First-principles data

gas-phase ligand exchange MoO2(acac)2 + Zn(C2H5)2 → MoO2(C2H5)(acac) + Zn(C2H5)(acac), acac: acetylacetonate by ωB97X-D3(BJ) => Mo–O interatomic distance for the bond that reacts in the first reactant 2.00 Å, Mayer bond order of the reacting Mo-O bond in the first reactant 0.95, Hirshfeld atomic charge on molybdenum in reactant 1 0.93 e, reacting Zn-C bond distance in reactant 2 1.96 Å, Mayer bond index for the Zn-C bond that reacts in the second reactant 0.97, charge on the zinc centre in the second reactant by Hirshfeld partitioning 0.48 e
homogeneous gas-phase protolytic reaction between MoO2(OH)Br and H2O producing MoO2(OH)2 and HBr by ωB97X-D3(BJ) => d(Mo–O) of the new bond in the first product 1.87 Å, Mayer's bond order for the new molybdenum-oxygen bond in the first-listed product 0.94, Hirshfeld charge of Mo in the first product 1.02 e, newly formed H–Br bond distance in product 2 1.42 Å, Mayer bond order between the newly bonded H and Br atoms in the second product 0.99
homogeneous gas-phase protolytic reaction between Mo(OH)2F4 and H2O producing Mo(OH)3F3 and HF by ωB97X-D3(BJ) => d(Mo–O) of the new bond in the first product 1.85 Å, Mayer's bond order for the new molybdenum-oxygen bond in the first-listed product 1.16, Hirshfeld charge of Mo in the first product 1.07 e, newly formed H–F bond distance in product 2 0.93 Å, Mayer bond order between the newly bonded H and F atoms in the second product 0.97
homogeneous gas-phase protolytic reaction between Mo(OH)2Cl2 and H2O producing Mo(OH)3Cl and HCl by ωB97X-D3(BJ) => d(Mo–O) of the new bond in the first product 1.87 Å, Mayer's bond order for the new molybdenum-oxygen bond in the first-listed product 0.99, Hirshfeld charge of Mo in the first product 0.83 e, newly formed H–Cl bond distance in product 2 1.28 Å, Mayer bond order between the newly bonded H and Cl atoms in the second product 0.99
the transition state of the gas-phase protolysis MoO2(acac)2 + HCl → MoO2(acac)Cl + Hacac, singlet path; Hacac: acetylacetone (enol), acac: acetylacetonate by ωB97X-D3(BJ) => interatomic distance R(Mo-O) of the cleaving bond 1.92 Å, Mayer bond index of the breaking Mo···O bond 0.77, interatomic distance R(H-Cl) of the cleaving bond 1.31 Å, Mayer bond index of the breaking H···Cl bond 0.91, Mo···Cl separation in the nascent bond 3.88 Å, BO_Mayer(Mo–Cl) of the forming bond 0.06
TS2 (MoO2(OH)-OMoO2OH + H3PO4, Mo–O cleavage, MoO3 cluster model, aq.), 1 further explicit water, etchant at 1 mol/L, a path on which the metal first binds the new group; at this point: Mo-O breaks and H transfer by B3LYP-D4/C-PCM => Mo–O distance to the leaving group 2.201 Å, unsigned wavenumber of the imaginary mode 583 cm-1